First-principles data

r²SCAN+D3(BJ) run on TaMo3S6Se2 [P-6m2], P substituting for S (site 3 of 3), 1 in 18 finished: DOS near EF (about ±0.4 eV) = 0.273 states/eV per atom
rSCAN run on Mg2SiO4 (magnesium orthosilicate) [P-3m1], Bi(Si), 1 of 6 replaced finished: net spin magnetization integrated over the cell = 1 μ_B, highest spin moment of any atom = 0.269 μ_B
PET-MAD-S 1.6 (machine-learned potential) run on PbGe8C [Cm] finished: cell volume per atom = 22.3 Å3/atom
DFT-HSE06 run on CeRuSn intermetallic [C2/m], (010) facet, t_film = 9.5 Å finished: work function Φ = 3.87 eV
DFT-PBEsol run on PdAl intermetallic [P213] finished: cell volume per atom = 14.3 Å3/atom
DFT-r2SCAN run on Pt2Pd7 intermetallic [P-62m], Pd(Pt)^×, supercell size: 27 atoms finished: avg. 1NN radial relaxation around the defect (+ outward, − inward) = 0.003 Å, greatest distance moved by any host atom = 0.009 Å
DFT-PBEsol run on Sn4Ge3 [P1], neutral Ge vacancy (site 5 of 6), 28-atom cell finished: DOS near EF (about ±0.4 eV) = 0.294 states/eV per atom
HSEsol run on Mn2HfWO8 (manganese hafnium tungsten oxide) [Cmmm], (010) facet, t_film = 10.5 Å (remark: not the ground state) finished: VBM depth below vacuum = 7.64 eV
HSE06+D3(BJ) run on AlSeI [C2/m], Cl(I), 1 of 12 replaced finished: theoretical max. energy gap near EF = 2.767 eV, theoretical HOMO-LUMO gap = 2.767 eV
HSE03 run on CrSb3S8 [R-3m], sheet, 2 monolayers finished: net magnetic moment μ = 0.18 μB per atom
LDA (VWN) run on wurtzite cadmium selenide [P63mc], Nb(Cd), with 25% niobium (remark: doubtful: the moment doesn't fit the electron count, so bands are partly filled on this k-mesh) finished: net spin magnetization integrated over the cell = 2.365 μ_B, highest spin moment of any atom = 1.368 μ_B
DFT-r2SCAN run on RbAuCdS2 (rubidium gold cadmium sulfide) [Pcca], Au(Cd)^×, supercell size: 40 atoms finished: net spin magnetization integrated over the cell = 1 μ_B, highest spin moment of any atom = 0.217 μ_B